Simulation summary

We ran r2SCAN meta-GGA on a Ga atom (neighbours O at 1.79, 1.83 and 1.84 Å; nearest metal Ga at 2.75 Å; 2.03 Å from the defect) at an O vacancy holding one H (charge 0; as H on metal; the missing O was bonded to 1 In and 2 Ga; nearest metals Ga at 2.0 Å, Ga at 2.3 Å, In at 2.4 Å, In at 2.7 Å and In at 3.5 Å) in amorphous In-Ga oxide (In:Ga = 1:1) (remark: a learned potential made the glass; this form is never the stable one in HSE06) and found that its local s spin magnetization inside the PAW sphere is 0.035 electrons, its l = 1 projected spin population in the atom's PAW augmentation sphere is 0.068 electrons and its local d spin magnetization in the PAW sphere is 0.018 electrons.

We ran ωB97X-D3(BJ) on the transition state of the gas-phase protolysis Ru(C2H5)Cp(CO)2 + HBr → Ru(C2H5)Br(CO)2 + CpH (on the S = 0 spin surface) and found that its modulus of the imaginary frequency ω‡ is 264 cm-1 and its Hirshfeld charge of the first reactant fragment is 0.46 e.

When the reaction Rh(MeCp)(chd)* → Rh(MeCp)* + chd* on Rh(211) precovered with 7.9 O per nm² (1.78 nm² cell, chd: 1,3-cyclohexadiene) is calculated with RPBE//rev-vdW-DF2 (remark: the barrier may be too high, as the path starts above the reactants' lowest state; the surface itself rearranges; the layer rearranges into a higher form than its reference, and a lower one may exist), the E$_{a}$,app (from the gas-phase reactant) is 3.24 eV.

We ran HSE06 hybrid DFT on monoclinic Hf$_{0.75}$Zr$_{0.25}$O$_{2}$ (P21/c) alloyed with Si at 3.12% of the metal sites (stress-free, Hf$_{23}$Zr$_{8}$SiO$_{64}$ SQS supercell, one configuration) (remark: not checked against measurements) and found that its short lattice constant of the pseudocubic cell is 5.121 Å, its pseudocubic lattice parameter b$_{pc}$, with a$_{pc}$ ≤ b$_{pc}$ ≤ c$_{pc}$ is 5.151 Å and its pseudocubic long-axis length is 5.326 Å.